Simulation summary

When hexagonal FeGe is calculated with PBE, the unit-cell parameter a is 4.970 Å, the lattice parameter c is 4.052 Å, the mass per unit volume is 7.383 g/cm3 and the ⟨d_NN⟩ is 2.483 Å. Experimentally, FeGe (P6/mmm) has a = 5.003 Å (hexagonal, X-ray diffraction).